crystal & symmetry & experiment & functional & calculated bandgap energy [eV] \\
\hline
monoclinic calcium metavanadate (CaV2O6) & #15 & - & GW (G0W0@r²SCAN) & 5.6 \\
monoclinic BaAu2GeSe2S2 & #5 & - & HSE06 hybrid DFT & 1.4 \\
tetragonal Li2CdNpF8 & #82 & - & HSE06 hybrid DFT & 3.9 \\
tetragonal RaAl2Sn2 & #139 & - & HSE06 hybrid DFT & 0.0 \\
spinel Y2CdS4 & #227 & - & HSE06 hybrid DFT & 2.1 \\
trigonal LiYbGaF6 & #163 & - & HSE06 hybrid DFT & 1.9 \\
Ba3In2Sb4 & Pnnm & - & r²SCAN+rVV10 & 0.2 \\
Li4Pt2PbGe & P-4m2 & - & r2SCAN meta-GGA & 0.0 \\
rhombohedral Rb3Mn2H9 & #167 & - & HSE06 hybrid DFT & 2.5 \\
hexagonal Mg3Ru2PtSn3 & #189 & - & HSE06 hybrid DFT & 0.0 \\
triclinic C16H14F3NO3 & #2 & - & HSE06 hybrid DFT & 4.4 \\
triclinic C9H12N4O4S & #2 & - & r²SCAN+rVV10 & 3.1 \\
monoclinic LiGa(SeO4)2 & #12 & - & HSE06 hybrid DFT & 4.6 \\
monoclinic Co3Sn(PO4)4 & #6 & - & HSE06 hybrid DFT & 1.6 \\
TaNb3V4O20 & Pm & - & HSE06 hybrid DFT & 3.3 \\
C5H10Ag2N4S2 & P2/c & - & HSE06 hybrid DFT & 4.5 \\
rhombohedral Cs2RaZn3F12 & #166 & - & HSE06 hybrid DFT & 0.0 \\
BaPu2Cl8 & P-1 & - & HSE06 hybrid DFT & 3.3 \\
BaZnB2O5 & C2 & - & HSE06 hybrid DFT & 5.5 \\
cubic HgCd3Te4 & #215 & Cd0.75Hg0.25Te (alloy, F-43m): optical gap 1.15 eV (film, electrodeposited as x = 0.72, annealed at 300 C with Hg loss, optical absorption) & HSE06 hybrid DFT & 1.1 \\
rhombohedral NbMo2Se2S4 & #160 & - & HSE06 hybrid DFT & 0.3 \\
Tl5Se2I & I4/mcm & - & HSE06 hybrid DFT & 1.0 \\
tetragonal Sr3CaSe4 & #123 & - & r²SCAN+rVV10 & 2.5 \\
Y2ZnPdO6 & P21/c & - & HSE06 hybrid DFT & 3.1 \\